Calculated properties

PaYNa2Te4 in P2/m; r2SCAN+rVV10; plasma frequency: 0.93 eV; rms Fermi velocity: 2.15 ×10⁵ m/s; resistivity times mean free path: 127 ×10⁻¹⁶ Ω m²; lowest plasma frequency: 0.38 eV; highest plasma frequency: 1.33 eV; resistivity times mean free path along best axis: 67.2 ×10⁻¹⁶ Ω m²
BiPtCa in Pnma; DFT-r2SCAN; plasma frequency: 3.37 eV; rms Fermi velocity: 5.02 ×10⁵ m/s; resistivity times mean free path: 23.1 ×10⁻¹⁶ Ω m²; lowest plasma frequency: 2.74 eV; highest plasma frequency: 4.12 eV; resistivity times mean free path along best axis: 16.1 ×10⁻¹⁶ Ω m²
Pt4La2Si3Sb in P-4m2; DFT-r2SCAN; plasma frequency: 4.40 eV; rms Fermi velocity: 5.25 ×10⁵ m/s; resistivity times mean free path: 14.3 ×10⁻¹⁶ Ω m²; lowest plasma frequency: 3.06 eV; highest plasma frequency: 4.93 eV; resistivity times mean free path along best axis: 12.0 ×10⁻¹⁶ Ω m²
LuLa2S3 in P-3m1; DFT-r2SCAN; plasma frequency: 5.06 eV; rms Fermi velocity: 6.88 ×10⁵ m/s; resistivity times mean free path: 14.3 ×10⁻¹⁶ Ω m²; lowest plasma frequency: 4.82 eV; highest plasma frequency: 5.51 eV; resistivity times mean free path along best axis: 12.9 ×10⁻¹⁶ Ω m²
CrRu2Ir in P4/mmm; DFT-r2SCAN; plasma frequency: 7.02 eV; rms Fermi velocity: 4.65 ×10⁵ m/s; resistivity times mean free path: 5.31 ×10⁻¹⁶ Ω m²; lowest plasma frequency: 7.00 eV; highest plasma frequency: 7.07 eV; resistivity times mean free path along best axis: 5.23 ×10⁻¹⁶ Ω m²
SnAu6Cu in C2/m; DFT-r2SCAN; plasma frequency: 5.86 eV; rms Fermi velocity: 9.57 ×10⁵ m/s; resistivity times mean free path: 14.3 ×10⁻¹⁶ Ω m²; lowest plasma frequency: 5.13 eV; highest plasma frequency: 6.35 eV; resistivity times mean free path along best axis: 12.2 ×10⁻¹⁶ Ω m²
ZnLa4Se2S in P2/m; r2SCAN+rVV10; plasma frequency: 2.34 eV; rms Fermi velocity: 3.53 ×10⁵ m/s; resistivity times mean free path: 33.7 ×10⁻¹⁶ Ω m²; lowest plasma frequency: 1.97 eV; highest plasma frequency: 2.88 eV; resistivity times mean free path along best axis: 23.8 ×10⁻¹⁶ Ω m²
SnAuPr in P6_3/mmc; DFT-r2SCAN; plasma frequency: 2.36 eV; rms Fermi velocity: 3.97 ×10⁵ m/s; resistivity times mean free path: 45.4 ×10⁻¹⁶ Ω m²; lowest plasma frequency: 1.52 eV; highest plasma frequency: 2.69 eV; resistivity times mean free path along best axis: 36.8 ×10⁻¹⁶ Ω m²